compound	space group	system	method	remark	result	lab value
Sr3Zn4Sb4	Immm	-	revPBE	-	density of states within about 0.4 eV of the Fermi level 0.343 states/eV per atom	-
(001) FeB surface	Cmcm, orthorhombic	4.4 Å thick layer	PBEsol	-	density of states within about 0.2 eV of the Fermi level 0.864 states/eV per atom; spin polarisation near the Fermi level -50.90 %; largest spin moment on one atom 1.655 μB	-
HfSc<sub>3</sub>N<sub>4</sub>	Pm-3m, cubic	-	PET-MAD-S 1.6 (machine-learned potential)	-	energy of formation -2.21 eV per atom	-
HfSiO<sub>4</sub>	Cmmm, orthorhombic	-	PBE0@PBE	-	calculated smallest direct gap 4.436 eV	-
BaScAlB2O7	R3	-	r2SCAN	-	calculated band gap 5.02 eV	-
(0001) α-quartz SiO<sub>2</sub> surface	-	7.4 Å thick layer	HSEsol	-	electron affinity 4.65 eV	SiO2 (amorphous): electron affinity = 0.9 eV (298 K)
TaGe<sub>2</sub>	P3<sub>2</sub>12, trigonal	neutral Ge vacancy defect, simulation box of 27 atoms	PBEsol	-	density of states within about 0.4 eV of the Fermi level 0.326 states/eV per atom	-
TaVN	P4/nmm	-	PBEsol	-	density of states within about 0.2 eV of the Fermi level 0.414 states/eV per atom	-
Ba<sub>2</sub>TaSnO<sub>6</sub>	P4/mmm, tetragonal	neutral Ba vacancy defect (site 2 of 3), simulation box of 40 atoms	PBEsol	-	density of states within about 0.4 eV of the Fermi level 0.112 states/eV per atom	-
Mn<sub>4</sub>Co<sub>3</sub>IrSi<sub>4</sub>	Pm, monoclinic	-	LDA	-	net moment 0.83 μB per atom	-
NiSi	-	slab model of the (001) surface, about 11 Å thick, with palladium in place of the outermost nickel	PBE	-	work function 4.52 eV	-
Ga<sub>5</sub>AlN<sub>6</sub>	P31m, trigonal	neutral N vacancy defect (site 1 of 3), simulation box of 36 atoms	PBEsol	doubtful: the moment doesn't fit the electron count, so bands are partly filled on this k-mesh	calculated widest gap near the Fermi level 2.246 eV; calculated gap between filled and empty levels 0.000 eV	-
MgZnO2	Cm	Ga substituting for Zn (site 2 of 3), 1 in 9	PBEsol	-	lattice constant a 11.76 Å; lattice constant b 3.274 Å; lattice constant c 7.679 Å; mean distance from the doped site to its 4 nearest neighbours 1.893 Å; change in volume per atom 0.788 %	-
wurtzite LiBr	-	Ag-on-Li substitution, 1 in every 18 substituted	HSEsol	-	calculated widest gap near the Fermi level 5.283 eV; calculated gap between filled and empty levels 5.283 eV	undoped LiBr (NaCl structure, Fm-3m): band gap = 7.6 eV
ScNi<sub>3</sub>	Pm-3m, cubic	Co-on-Ni substitution, 8.33% Co substitution	PBEsol	-	lattice constant a 3.654 Å; mean distance from the doped site to its 12 nearest neighbours 2.582 Å; change in volume per atom -0.019 %	-
(11-20) MgSiN<sub>2</sub> surface	P3m1, trigonal	7.8 Å thick layer	PBE	-	ionization potential 4.79 eV	-